DFT results

Calculations on RbTiVBr6 (rubidium titanium vanadium bromide) in C2/c with r²SCAN+U+rVV10 shifted to the HSE06 gap yield a refractive index at 589 nm (at 7° from c) of 1.87, a refractive index at 589 nm (along b) of 1.98 and a refractive index at 589 nm (nearly perpendicular to the bc plane) of 2.00.